Computed values

r2SCAN run on cubic magnesium rhodium boride (Mg₈Rh₄B) in Fd3̄m finished: real permittivity ε′ at 633 nm = -6.7, dielectric loss factor ε″ at 633 nm wavelength = 18
r2SCAN run on LiPd2Sn2 in P-3m1 finished: real permittivity ε′ at 633 nm = 2.7, dielectric loss factor ε″ at 633 nm wavelength = 20
r2SCAN run on orthorhombic ordered Hf₀.₅Zr₀.₅Ag₃ in Pmm2 finished: real permittivity ε′ at 633 nm = -0.13, dielectric loss factor ε″ at 633 nm wavelength = 18
r2SCAN run on Y4C2BiSb in P-6m2 finished: real permittivity ε′ at 633 nm = 2.1, dielectric loss factor ε″ at 633 nm wavelength = 13
r2SCAN run on hexagonal neodymium iridium boride (NdIr₃B₂) in P6/mmm finished: real permittivity ε′ at 633 nm = 8.5, dielectric loss factor ε″ at 633 nm wavelength = 25
r2SCAN run on Mo2CrSi in P42/mmc finished: real permittivity ε′ at 633 nm = 6.2, dielectric loss factor ε″ at 633 nm wavelength = 33
r2SCAN run on tetragonal ordered BaMg₂Ga₁.₅Al₀.₅ in P4̄m2 finished: real permittivity ε′ at 633 nm = 0.79, dielectric loss factor ε″ at 633 nm wavelength = 14
r2SCAN run on tetragonal lanthanum magnesium nickel silicide (LaMgNiSi₂) in I4̄m2 finished: real permittivity ε′ at 633 nm = 3.6, dielectric loss factor ε″ at 633 nm wavelength = 16
r2SCAN run on orthorhombic intermetallic Sc₂MgPd₂ in Immm finished: real permittivity ε′ at 633 nm = -4.2, dielectric loss factor ε″ at 633 nm wavelength = 12
r2SCAN run on hexagonal intermetallic YbCuBi in P6₃mc finished: real permittivity ε′ at 633 nm = 15, dielectric loss factor ε″ at 633 nm wavelength = 12
r2SCAN run on ThOs2B2 in Fddd finished: real permittivity ε′ at 633 nm = 9.4, dielectric loss factor ε″ at 633 nm wavelength = 25
r2SCAN run on orthorhombic barium hafnium copper phosphide (BaHf₂CuP₄) in Cmcm finished: real permittivity ε′ at 633 nm = 9.0, dielectric loss factor ε″ at 633 nm wavelength = 16
r2SCAN run on tetragonal intermetallic Ti₈PdAu₃ in P4/mmm finished: real permittivity ε′ at 633 nm = -3.1, dielectric loss factor ε″ at 633 nm wavelength = 27
r2SCAN run on YNiGa2 in Cmcm finished: real permittivity ε′ at 633 nm = -5.7, dielectric loss factor ε″ at 633 nm wavelength = 21
r2SCAN run on Ag7Zn2InSb2 in Cmmm finished: real permittivity ε′ at 633 nm = -9.6, dielectric loss factor ε″ at 633 nm wavelength = 21
r2SCAN run on tetragonal intermetallic Sr₂CaZn₃ in P4/mmm finished: real permittivity ε′ at 633 nm = -6.5, dielectric loss factor ε″ at 633 nm wavelength = 11